DFT results

Experiment gives ZnS (F-43m) a refractive index of 2.26 (infrared ATR material). Experiment gives ZnS (wurtzite, P63mc) a size of the birefringence of 0.004 (single crystal, at 1400 nm). According to RPBE, hexagonal zinc sulfide (remark: of the electrons alone, at long wavelengths) has a refractive index of 2.39 and a birefringence of 0.0219. In the lab, GeS (Pnma) shows a refractive index of 3.48 (at 589 nm). At the r²SCAN+rVV10 level, orthorhombic GeS [Pnma] (remark: of the electrons alone, at long wavelengths) shows a refractive index of 3.27 and a birefringence of 0.122.